Crystal, Symmetry, Case, Functional, Remark, Result
MnCuTe2, "P-3m1, #164", -, DFT-PBEsol, -, density of states within about 0.2 eV of the Fermi level 0.493 states/eV per atom; mean Fermi velocity 4.724 10⁵ m/s; spin polarisation near the Fermi level 18.63 %; largest spin moment on one atom 3.719 μB
PbSrTa2O6, P4/mmm, "+1.5% biaxial strain in the (110) plane, other dimensions held", DFT (r2SCAN), -, "density of states within about 0.2 eV of the Fermi level 0.376 states/eV per atom; mean in-plane stress, positive in tension 6.164 GPa"
bcc titanium, -, -, DFT (r2SCAN), -, density of states within about 0.2 eV of the Fermi level 2.225 states/eV per atom; mean Fermi velocity 3.025 10⁵ m/s
TiNbGe2, "Cmmm, #65", at 10 GPa, LAK, -, density of states within about 0.2 eV of the Fermi level 0.416 states/eV per atom; mean Fermi velocity 4.676 10⁵ m/s
FeCoPt2B4, "Pm, #6", -0.8% biaxial strain in the (100) plane, DFT-PBE, "doubtful: the average over energy may be far from the value at the Fermi level itself, and can even change the other way", density of states within about 0.2 eV of the Fermi level 0.232 states/eV per atom
Sr2TiRuO6, "I4/m, #87", on the lattice of Sr2HfRuO6, DFT-PBEsol, -, density of states within about 0.2 eV of the Fermi level 0.273 states/eV per atom; spin polarisation near the Fermi level -70.46 %; largest spin moment on one atom 1.359 μB
Ti4CN3, "Pm-3m, #221", at 10 GPa, DFT (r2SCAN), -, density of states within about 0.2 eV of the Fermi level 0.351 states/eV per atom
diamond-cubic Ge, Fd-3m, -, TPSS, -, density of states within about 0.2 eV of the Fermi level 0.021 states/eV per atom
K3Sr, "Pm-3m, #221", -, DFT (r2SCAN), -, density of states within about 0.2 eV of the Fermi level 1.004 states/eV per atom; mean Fermi velocity 5.753 10⁵ m/s
sodium antimonide (Na3Sb), "Pmm2, #25", -, DFT-PBEsol, -, density of states within about 0.2 eV of the Fermi level 0.227 states/eV per atom
Cd4Sb2Se, P-6m2, -, r2SCAN+D4, -, density of states within about 0.2 eV of the Fermi level 0.132 states/eV per atom
Nb2CAs MAX phase, -, +1.5% biaxial strain in the (0001) plane, TPSS, -, density of states within about 0.2 eV of the Fermi level 0.330 states/eV per atom
Sc2TlP3, "P-6m2, #187", -, DFT-PBEsol, -, density of states within about 0.2 eV of the Fermi level 0.290 states/eV per atom
Nb2Mo2Se5S, "Pm, #6", +1.6% biaxial strain in the (001) plane, DFT-PBE, -, "density of states within about 0.2 eV of the Fermi level 0.437 states/eV per atom; energy relative to the unstrained cell 2.923 meV/atom; mean in-plane stress, positive in tension 1.497 GPa"
Mo, P6/mmm, -, DFT (LDA), -, density of states within about 0.2 eV of the Fermi level 1.277 states/eV per atom; mean Fermi velocity 4.337 10⁵ m/s; energy relative to the bcc structure 411.7 meV/atom
MoOsHgZn, "P4mm, #99", at 8 GPa, DFT (r2SCAN), -, density of states within about 0.2 eV of the Fermi level 0.664 states/eV per atom; mean Fermi velocity 4.869 10⁵ m/s
KCo2SbAs, I4mm, -1.5% uniaxial strain along [001], DFT (LDA), -, density of states within about 0.2 eV of the Fermi level 0.441 states/eV per atom
platinum ditelluride (PtTe2), "P-3m1, #164", -, MS2, -, density of states within about 0.2 eV of the Fermi level 0.417 states/eV per atom
yttrium monoselenide (YSe), "Fm-3m, #225", on the lattice of YS, DFT (r2SCAN), -, density of states within about 0.2 eV of the Fermi level 0.421 states/eV per atom; mean Fermi velocity 9.764 10⁵ m/s
PtSTe, "P-6m2, #187", -, DFT (LDA), -, density of states within about 0.2 eV of the Fermi level 0.537 states/eV per atom
TlIn2, "P6/mmm, #191", -, DFT (r2SCAN), doubtful, density of states within about 0.2 eV of the Fermi level 0.509 states/eV per atom; mean Fermi velocity 9.490 10⁵ m/s
Tl3Mg, "P63/mmc, #194", "+3% uniaxial strain along [11-20], other dimensions held", DFT (LDA), doubtful, density of states within about 0.2 eV of the Fermi level 0.442 states/eV per atom
RuCuAl4, P4/mmm, -, DFT-PBEsol, -, density of states within about 0.2 eV of the Fermi level 0.344 states/eV per atom
ReSTe, "P-6m2, #187", -, optB86b-vdW, -, density of states within about 0.2 eV of the Fermi level 0.882 states/eV per atom